Computed values

We ran r2SCAN on the ZrTiPt₂Si₂ (100) surface (Pmn2₁) (5.8 Å thin film) and found that its mean distance to the nearest neighbour is 2.490 Å, its distance between the film's outermost nuclei is 4.144 Å and its shortest distance between two atoms is 2.317 Å. When the (110) surface of zinc-blende ZnSe (F-43m) (10.1 Å film) is calculated with PBE, the mean distance to the nearest neighbour is 2.439 Å, the distance between the film's outermost nuclei is 8.418 Å and the shortest distance between two atoms is 2.411 Å. We ran PBEsol on the (100) surface of Pb2SeTe (C2/m) (7.2 Å film) and found that its mean distance to the nearest neighbour is 2.936 Å, its distance between the film's outermost nuclei is 6.199 Å and its shortest distance between two atoms is 2.882 Å. When the CoCu (112̄0) surface (R3̄m) (8.6 Å thin film) is calculated with PBEsol, the mean distance to the nearest neighbour is 2.379 Å, the distance between the film's outermost nuclei is 7.384 Å and the shortest distance between two atoms is 2.281 Å. When the (0001) surface of dhcp Pd (P63/mmc) (15.8 Å film) is calculated with PBEsol, the mean distance to the nearest neighbour is 2.733 Å, the distance between the film's outermost nuclei is 13.49 Å and the shortest distance between two atoms is 2.733 Å. When the (11-20) surface of KAgIn2Se2 (P-3m1) (6.1 Å film) is calculated with PBE, the mean distance to the nearest neighbour is 2.833 Å, the distance between the film's outermost nuclei is 4.775 Å and the shortest distance between two atoms is 2.635 Å. When the ordered Ga₀.₄Al₀.₆ (010) surface (Immm) (4.1 Å thin film) is calculated with PBEsol, the mean distance to the nearest neighbour is 2.751 Å, the distance between the film's outermost nuclei is 2.265 Å and the shortest distance between two atoms is 2.741 Å. We ran PBE on the NaLaTi₂O₆ (100) surface (I4̄2m) (10.9 Å thin film) and found that its mean distance to the nearest neighbour is 1.988 Å, its distance between the film's outermost nuclei is 10.19 Å and its shortest distance between two atoms is 1.781 Å.